Simulation summary

## Be2SnSiP4 (I-4)
r²SCAN results
% change in a per 1% change in cell volume: 0.34
percent expansion of the c axis for 1% volume expansion: 0.33

## La2BiN (P4/nmm)
r²SCAN+rVV10 results
% change in a per 1% change in cell volume: 0.30
percent expansion of the c axis for 1% volume expansion: 0.40

## Ca3CrN3 (Cmcm)
r²SCAN results
% change in a per 1% change in cell volume: 0.33
percentage b-axis strain at 1% volumetric strain: 0.35
percent expansion of the c axis for 1% volume expansion: 0.32

## C14 Laves phase KAu2 (P63/mmc)
r²SCAN results
% change in a per 1% change in cell volume: 0.26
percent expansion of the c axis for 1% volume expansion: 0.49